According to r2SCAN, GaRu2Sc (space group P4/mmm) (remark: metallic, and in good metals electrons carry most of the heat) has a B/G of 2.32, a speed of sound (longitudinal) of 5.70 km/s, a shear wave velocity of 2.98 km/s, an average sound speed v_avg of 3.34 km/s, a Debye temperature (Θ_D) of 405 K and a theoretical minimum κ_L of 1.1 W/m·K.